crystal	space group	case	method	remark	result
SiO$_{2}$ (amorphous, OH coverage 4.1 nm⁻²)	-	reaction O-H* + O-Al(OH)2* → (O)2Al(OH)* + H2O (condensation; following O-H* + AlMe3 → O-AlMe2* + CH4 and then O-AlMe2* + H2O → O-AlMe(OH)* + CH4 and then O-AlMe(OH)* + H2O → O-Al(OH)2* + CH4; the grafted Al is bonded to one O and one OH of the surface), simulation box cross-sectional area: 1.45 nm2	transition-state theory on HSE06-D3(BJ)//r2SCAN+rVV10 with a CCSD(T) cluster correction	not checked against measurements; one patch of a glass that a learned potential made; the products lie above the transition state	log₁₀ k at 100 °C (barrier crossing, k in s⁻¹) 3.7; log₁₀ k at 200 °C (barrier crossing, k in s⁻¹) 5.5; log₁₀ k at 300 °C (barrier crossing, k in s⁻¹) 6.7; log₁₀ k at 400 °C (barrier crossing, k in s⁻¹) 7.6
ZrF$_{4}$(-111) in the β phase	-	ligand transfer F* + HCOOH → HCOO* + HF, which hands HCOO to a top Zr atom (originally bonded to 6 F), periodic surface cell, 1.80 nm² in area	ωB97M-V//r2SCAN+rVV10	r2SCAN+rVV10 missed its lab check on barriers; the barrier may be largely the molecule's release from another site; the saddle may be that of another motion	activation energy E$_{a}$, referenced to the adsorbed state 1.56 eV; saddle-point energy relative to the separated reactants 0.29 eV; E$_{a}$,rev (from the adsorbed products) -0.01 eV
alpha-Al$_{2}$O$_{3}$	R-3c	molybdenum in an interstitial position ($\mathrm{Mo_{i}}$), charge +1, spin 1/2, about Ci symmetry, nucleus: Al with 6 O at 1.83 to 2.00 Å, 2.85 Å from the atom with the most spin, mean of 2 alike	r2SCAN on HSE06 geometries	-	Voronoi atomic spin population ρ 0.004 electrons
hydrogen-passivated Si$_{0.5}$Ge$_{0.5}$(100)-2×1 surface with a single H bonded to every dimer atom	-	etch step (*Si)2(*SiH)Ge(OH) + H2O(g) + H2O(g) → (*Si)2Ge(OH)2 + *SiH2 + H2O(g) (H2O breaking the Ge-Si dimer bond, with a second H2O as the proton's relay), at the germanium atom that originally has one 1.81 Å Ge-O bond and 2.40, 2.41 and 2.46 Å Ge-Si bonds, losing the 2.46 Å bond, 1.22 nm² per cell	r2SCAN+rVV10	not checked against measurements; one random arrangement of the alloy	combined adsorption energy E$_{ads}$ of both molecules in the pre-reaction complex (negative if favourable) -1.03 eV; E$_{rxn}$ (non-interacting products minus non-interacting reactants) -0.36 eV; E(adsorbed products) − E(separated reactants) -0.69 eV; desorption energy E$_{des}$ of the volatile product 0.33 eV
MgO	Fm-3m	Sc on Mg's site next to interstitial H, in its lowest form at each charge	HSE06	the pair may not be bound; not checked against measurements	transition level (0/2+) above E$_{v}$ 4.01 eV; linear pressure coefficient of ε(+2/0) − E$_{VBM}$ 1 meV/GPa; ∂(E$_{CBM}$ − ε(+2/0))/∂P 63 meV/GPa
SiH(CH$_{3}$)(OCH$_{3}$)$_{2}$ + CH$_{3}$OH → SiH(OCH$_{3}$)$_{3}$ + CH$_{4}$ (gas-phase protonolysis)	-	-	ωB97M-V//ωB97X-D3(BJ)	-	Eckart tunnelling factor κ at 100 °C for the highest TS 3.5; Eckart tunnelling factor κ at 200 °C for the highest TS 2; Eckart tunnelling factor κ at 300 °C for the highest TS 1.6; Eckart tunnelling factor κ at 400 °C for the highest TS 1.4
isolated Ni adatom on Ag(111) under 1.5% biaxial tensile strain	-	-	r2SCAN+rVV10	-	adatom–Ag bond length (shortest) at the lowest-barrier diffusion transition state 2.47 Å; adatom z coordinate at the saddle point of the easiest hop, with the clean surface's topmost atom at z = 0 1.80 Å; Bader partial charge at the lowest-barrier hop's transition state 0.11 e; absolute Hirshfeld spin moment of the adatom at the saddle point of the easiest hop 1.11 Bohr magnetons
adsorbed-state conversion of Hf(NH$_{2}$)I$_{3}$ into Hf(HI)(NH)I$_{2}$ on (100)-oriented HfN with hafnium/nitrogen surface termination	-	-	rev-vdW-DF2	this method puts whole depositions too far uphill	ΔE of reaction with adsorbates at infinite separation 2.38 eV
CuCl(110)	-	reaction Cu* + TMEDA(g) → Cu(TMEDA)* (TMEDA = tetramethylethylenediamine) at a top Cu atom (originally bonded to 3 Cl), 1.60 nm² cell	RPBE//r2SCAN+rVV10	not checked against measurements; the whole slab distorted, so it may not be the real surface	ΔE of ligand uptake -0.16 eV
the aqueous cleavage of the Si-N bond of Si(OH)3-NHSi(OH)3 (a cluster model of silicon nitride) by H2F3⁻	-	3 further explicit waters, etchant at 1 mol/L, associative path	r2SCAN-D4/SMD//B3LYP-D4	this method missed its lab check; the change with temperature is unreliable; ωB97M-V's Si-N barriers are far below those from measured etch rates	log10 of the pseudo-first-order Eyring rate constant per bond in s⁻¹ at 80 °C and 1 mol/L etchant 7.2
bare AlN(10-10)	-	etch step *AlCl2 + Cl2(g) → *AlCl2-Cl + Cl (on 1 Al and 1 N), where Cl is shared with Al (Cl2 splitting its Cl-Cl bond; once the site has reacted with 2 Cl2), 0.93 nm² cell	r2SCAN+rVV10	not checked against measurements; other bonds change too; the product is barely a minimum; the product isn't quite the equation's	energy change from the separated reactants to the product -3.19 eV
amorphous In-Ga-Zn-O (In:Ga:Zn = 2:1:3)	-	O atom (bonded to 2 In and 2 Zn; 3.63 Å from the defect) at an O vacancy holding two H (charge +2; as one H on metal and a hydroxyl; the missing O was bonded to 2 In and 2 Zn; nearest metals In at 2.1 Å, In at 2.2 Å, Zn at 2.6 Å, Zn at 3.1 Å and Zn at 3.2 Å)	LAK on r2SCAN geometries	such values missed their lab check; a learned potential made the glass; the sign means little, as η is near 1	¹⁷O quadrupole coupling C_Q (eQV_zz/h) -2.87 MHz
A-La$_{2}$O$_{3}$	-	aluminum substituting for lanthanum adjacent to interstitial oxygen ($\mathrm{Al_{La}}$–$\mathrm{O_{i}}$), charge +1, spin 1/2, about C1 symmetry, nucleus: Al with 4 O at 1.80 to 1.84 Å, part of the defect, 2.33 Å from the atom with the most spin	PBEsol on HSE06 geometries	the isotropic part lacks core polarization	isotropic hyperfine parameter a for ²⁷Al -9.37 MHz; ²⁷Al anisotropic hyperfine constant b (A∥ = a + 2b) 0.49 MHz
inward hopping of F at the Mo (111) facet	-	3 F adatoms per cell (5.8 per nm²), the least tightly bound one going from its lowest-energy adsorbed state to its lowest-energy absorbed state up to 2.15 Å deep, the rest staying on the surface	BEEF-vdW + harmonic transition-state theory on rescaled rev-vdW-DF2 geometries and vibrations	not checked against measurements; metastable, as a structure with another adatom moved lies lower; a lower route may have been missed	log₁₀(k/s⁻¹) at 200 °C -48.5; log₁₀(k/s⁻¹) at 300 °C -37.8; log₁₀(k/s⁻¹) at 400 °C -30.4
a Si vacancy near the interface of Si3N4 on Si(111)	-	0.7 Å into the Si from interface 1, at a site bonded to 1 N + 3 Si, Fermi level at the VBM of Si, against Si	HISS	one site in one model; not checked against measurements	formation energy, charge state -2 7.08 eV
Pd$_{2}$Si (palladium silicide)	P-62m	aluminum interstitial migration	r2SCAN	-	Bader charge on Al in the most stable configuration 1.86 e; μ(Al) in the lowest-energy state 0 Bohr magnetons; ground-state relaxation volume 16.3 Å³; nearest aluminum-palladium separation in the lowest-energy state 2.42 Å; nearest aluminum-silicon separation in the lowest-energy state 2.74 Å
excess boron atom in a-WSi$_{2}$	-	in one cell, at the most stable site, with nearby atoms Si 1.99, Si 2.03, Si 2.04, Si 2.14, W 2.27, W 2.29 Å away, without zero-point energy	PBEsol on rescaled r2SCAN geometries	not checked against measurements; the glass itself settled at a site, which makes this unsure; a learned potential made the glass	solution energy per solute atom at the energetically preferred site, with respect to α-rhombohedral boron 0.09 eV
β-Si$_{3}$N$_{4}$(0001) termination carrying 6.0 NH$_{2}$ + 6.0 NH per nm²	-	Si atom (in C2H10N3Si; bonded to H and 2 N, and to N of the surface) of the adsorbed product of the step N-SiH(NMe2)2* + N2H4 → N-SiH(NMe2)(NHNH2)* + HNMe2 (earlier: SiH(NMe2)3 binds at N-H and loses NMe2 as HNMe2), θ = 0.67 nm⁻²	PBEsol ΔSCF on r2SCAN+rVV10 geometries	its lab check passed, but had no case like this; the product may have lower forms	Si 2p3/2 binding energy (referenced to the vacuum level of the adsorbate-free surface, calibrated to one measured line) 105.03 eV; binding energy offset of the silicon 2p3/2 photoemission peak from the substrate's own peak 0.48 eV
NH$_{2}$* on Ir(211) at an acac precoverage of 1.6 nm⁻²	-	1.82 nm² cell, acac: acetylacetonate	optB88-vdW//rev-vdW-DF2	the same calculation in rev-vdW-DF2 missed its lab check on clean surfaces; the layer has a lower arrangement that the search missed; the search may have missed a lower arrangement of the layer	ΔE$_{form}$ (ref. NH$_{3}$(g) and H$_{2}$(g)) -1.14 eV
cubic Sc$_{2}$O$_{3}$	-	titanium in an interstitial position ($\mathrm{Ti_{i}}$), dopant-favourable growth limit, μ_Ti − μ_Ti(elemental) = 0 eV	r2SCAN with HSE06 band edges	a lower state may be missing; not checked against measurements	E$_{form}$ at the VBM (q = +2) -5.11 eV; E$_{form}$ at the VBM (q = +1) -1.05 eV; E$_{form}$ at the VBM (q = 0) 3.55 eV; E$_{form}$ at the VBM (q = -1) 8.69 eV; E$_{form}$ at the VBM (q = -2) 14.22 eV
amorphous In-Ga-O with In:Ga = 2:1	-	In atom (with a share of the trapped electrons; neighbours O at 2.09, 2.11, 2.14 and 2.45 Å; nearest metal In at 2.81 Å; 3.11 Å from the defect) at interstitial H (charge -1; as a hydroxyl; nearest metals Ga at 2.4 Å, In at 2.6 Å, Ga at 2.8 Å, In at 3.0 Å and In at 3.1 Å)	HSE06 ΔSCF on r2SCAN geometries	not checked against measurements; a learned potential made the glass; metals trap two of the electrons, and in HSE06 such forms are almost never as stable as charge +1; without the cell's charged background, about 0.2 eV higher per unit of positive charge	XPS chemical shift ΔE$_{b}$ of the In 3d level relative to its mean in the defect-free film -0.32 eV
stibnite Sb$_{2}$S$_{3}$	-	germanium substituting for antimony ($\mathrm{Ge_{Sb}}$), Wyckoff position 4c, coordinated by 5 S at an average distance of 2.70 Å	HSE06	not checked against measurements	transition level (−/+) above E$_{v}$ 0.72 eV; transition level (−/+) below E$_{c}$ 1.11 eV
amorphous In-Ga oxide (In:Ga = 1:2)	-	O atom (bonded to 1 In and 2 Ga; 3.88 Å from the defect) (the higher in coupling of 2 such) at an O vacancy holding two H (charge +2; as one H on metal and a hydroxyl; the missing O was bonded to 2 Ga; nearest metals Ga at 1.8 Å, Ga at 2.0 Å, Ga at 2.7 Å, In at 3.3 Å and In at 3.5 Å)	LAK on r2SCAN geometries	such values missed their lab check; a learned potential made the glass	¹⁷O quadrupole coupling C_Q (eQV_zz/h) 5.17 MHz
GaN(0001) with three Cl for every four top Ga atoms	-	etch step *GaCl + *N + HF(g) + H2O(g) → *GaCl-F + *N-H + H2O(g), where F is shared with Ga and Ga (HF splitting its H-F bond over GaCl and N, with H2O as the proton's relay), starting geometry around one N atom: N-Ga bonds of 1.93, 1.94, 1.95 and 1.98 Å, in a cell of 1.05 nm²	r2SCAN+rVV10	other bonds change too; the polar slab has an unscreened field; the product isn't quite the equation's	difference in zero-point vibrational energy between the separated products and the separated reactants 0.11 eV
the reaction RhCl3* → RhCl2* + Cl* on Rh(111) precovered with 9.9 Si per nm²	-	1.01 nm² cell	optB88-vdW//rev-vdW-DF2	the same calculation in rev-vdW-DF2 missed its lab check on clean surfaces' barriers; a bond is so stretched that an adsorbate may be little more than its pieces; it may split as it lands	E$_{a}$ from the adsorbed reactant 0.24 eV
Si substituting for W in amorphous W$_{39}$Si$_{23}$N$_{38}$	-	average over sites	PBEsol on r2SCAN geometries	not checked against measurements; a learned potential made the glass; only 2 sites gave a value; sites were chosen for an easy hop of the host's atom	defect-pair binding energy with a neighbouring V_W (positive: attractive, negative: repulsive) 0.03 eV; activation energy offset from tungsten self-diffusion by vacancy hopping (migration energy difference minus vacancy binding energy) -0.52 eV
amorphous Ga-Zn-O with Ga:Zn = 1:1	-	O atom (bonded to 1 Ga and 2 Zn at 1.87 to 1.99 Å), defect-free, melt-quenched sample 5	LAK on r2SCAN geometries	such values missed their lab check; a learned potential made the glass	¹⁷O quadrupole coupling C_Q (eQV_zz/h) -4.13 MHz
gaseous BHBr	-	name: bromohydridoboron	binary-encounter-Bethe (BEB) theory on G0W0 levels//ωB97X-D3(BJ)	not checked against measurements	electron energy at the ionization cross section maximum 62 eV
adsorbate-free Si(111) (2×2) surface with adatoms and rest atoms	-	surface Si atom (bonded to 4 Si, and to N of the adsorbate; 0.1 Å above the adsorbate-free surface's top heavy atom) beside intact adsorbed SiMe3(NMe2), θ = 0.65 nm⁻²	r2SCAN on r2SCAN+rVV10 geometries	the real surface's full reconstruction is left out	Bader atomic charge q(Si) in the electronic ground state 0.38 e; Bader charge of Si with the core hole (hole charge included) -0.42 e
amorphous Ga-Zn-O with Ga:Zn = 1:2	-	O atom (bonded to 1 Ga and 2 Zn; 2.66 Å from the defect) at interstitial H (charge +1; as a hydroxyl; nearest metals Zn at 2.5 Å, Ga at 2.5 Å, Zn at 2.6 Å, Zn at 2.9 Å and Zn at 3.1 Å)	HSE06 on r2SCAN geometries	such values missed their lab check; a learned potential made the glass	¹⁷O quadrupole coupling C_Q (eQV_zz/h) 5.54 MHz
V_O with 2 N substituting for 2 adjacent O, near the amorphous Al$_{2}$O$_{3}$/amorphous InGaZn$_{4}$O$_{7}$ interface	-	at a depth of 0.1 Å in amorphous Al$_{2}$O$_{3}$ from interface 1	TASK	one site in one model; a metastable level in HSE06; the glass itself may hold the carrier; involves a charge at which two N have bonded as N2 or its anion; the defect moves or rebonds away from this site; includes a wider rearrangement of the stack; the same calculation in HSE06 missed its lab check	(+2/+1) charge transition level above the a-InGaZn$_{4}$O$_{7}$ VBM 0.89 eV
4H-SiC	-	scandium substituting for silicon adjacent to titanium substituting for silicon ($\mathrm{Sc_{Si}}$–$\mathrm{Ti_{Si}}$), 4H polytype, charge -1, on the Si site with 4 C at 1.88 to 1.89 Å, atom: Sc with 4 C at 2.10 to 2.14 Å, part of the defect	r2SCAN	-	ground-state q$_{Bader}$(Sc) 1.70 e